- AsCd2Cl(11-20) surface in P3m1, trigonal, d_slab = 8.9 Å: DFT-PBE (remark: doubtful: it includes the strain energy of another functional's geometry) surface energy γ 0.1 J/m^2
- C2TaTi(10-10) surface in R-3m, rhombohedral, d_slab = 3.6 Å: DFT-PBE (remark: doubtful: it includes the strain energy of another functional's geometry) surface energy γ 3.0 J/m^2